DFT results

DFT-r2SCAN gives AuNd2P3 in Pnma, #62 an avg. Im ε_inter for λ from 800 to 2500 nm of 14. DFT-r2SCAN predicts that NbPuO6 in R-3, #148 has a valence-band hole effective mass within the ab plane of 1.9 m₀ and a hole mass parallel to the c-axis of 2.3 m₀.